First-principles data

formula, symmetry, case, functional, remark, result, experiment
Li3WO4, P2/c, -, r²SCAN, -, density ρ 6.28 g/cc; decomposition energy ΔEd (compound minus competing phases) 92 meV per atom; cohesion energy 5.26 eV atom⁻¹, -
B2 NiAl, "Pm3̄m, #221", (110)-oriented surface, RPBE, -, adsorption energy of intact H₂O (RPBE) -0.15 eV, -
Ta₃W₂, "I4/mmm, #139", (001)-oriented surface, r²SCAN, -, work function φ 3.96 eV, -
Ag₃NSeO₃, "R3c, #161", (112̄0)-oriented surface, r²SCAN, -, IP 5.39 eV, -
α-PbO, P4/nmm, -, optB86b-vdW, -, formation enthalpy -1.19 eV atom⁻¹, "formation enthalpy = -219.2 kJ/mol (litharge, tetragonal, B10 type, 298 K)"
CuInSnSe₄, "I4̄, #82", (001)-oriented surface, r2SCAN+rVV10, -, surface energy γ 0.60 J/m2, -
GdHg₅, "Cmmm, #65", (010)-oriented surface, r²SCAN, -, r2SCAN molecular adsorption energy of NH₃ -0.22 eV, -
Ag₁₆Cu₈P₇NS₃₂, "I4̄, #82", -, r2SCANh, -, magnetic moment per atom 0.00 μ_B/atom, -
Pd₇InGe₂, "I4/mmm, #139", (118)-oriented surface, r²SCAN, -, work function φ 4.68 eV, -
Th4Si3S, Cmmm, (201) surface, r²SCAN, "on (201), with the saddle 0.14 eV below the gas", ΔE‡_diss from NH₃(g) (r²SCAN) 0.00 eV, -
PbNi(BO₃)₂, "R3̄, #148", -, r2SCAN+U+rVV10, -, incompressibility 162 GPa, -
Cu₂SiTeS₂, "Imm2, #44", "neutral copper vacancy, copper chemical potential at its upper limit", r²SCAN, -, E_form 0.15 eV, -
CuGa₅O₈, "F4̄3m, #216", (100)-oriented surface, r²SCAN, -, r2SCAN molecular adsorption energy of H₂ -0.20 eV, -
Cd4ZnS5, R3m, -, r2SCAN+rVV10, -, ECS flatness 1; weighted surface energy of the Wulff shape 0.561 J/m2, -
CaSnO₃, "C2/m, #12", -, r²SCAN, -, density ρ 4.55 g/cc; decomposition energy ΔEd (compound minus competing phases) 150 meV per atom; cohesion energy 5.12 eV atom⁻¹, "CaSnO3 (perovskite type, Pnma): density = 5.572 g/cm³ (X-ray cell volume)"
ScTi₉N₉, "P1̄, #2", -, r²SCAN, -, elongation of the equilibrium crystal habit 1.01; ECS flatness 1.01; area fraction of the dominant facet family in the Wulff shape 34 %; weighted surface energy of the Wulff shape 1.561 J/m2; formation energy E_f of 5 nm NPs -1.752 eV atom⁻¹; sphericity of the Wulff shape 0.81, -
Sc₄InN₃, "P6₃/mmc, #194", (101̄0)-oriented surface, r²SCAN, "on (10−10), next to Sc", energy barrier for H₂ dissociation from the molecularly adsorbed state (r²SCAN) 0.03 eV; r2SCAN transition-state energy for H₂ dissociation -0.18 eV, -
Dy₃Co₃Cu, "Cmcm, #63", -, r²SCAN, -, incompressibility 90 GPa, -
Sc₂PtSi₃, "Fmmm, #69", -, r²SCAN, -, volume 17.4 Å³/atom, -
Fe2AlSi, Pm-3m, -, r²SCAN, -, formation enthalpy -0.25 eV atom⁻¹, -
MgCdO2, R-3m, -, r2SCANh, -, formation enthalpy -2.06 eV atom⁻¹, -
NaNbO₂, "P6₃/mmc, #194", -, "r2SCAN, without spin-orbit coupling, over all directions", -, me* 1.56 mₑ, -
Ga₂Te₃, "Cc, #9", "neutral gallium vacancy, gallium chemical potential at its upper limit", r2SCAN+rVV10, -, E_form 1.95 eV, -
Ba₃MgTa₂O₉, "P6₃/mmc, #194", -, HSE06, -, calculated minimum direct energy gap 5.13 eV, -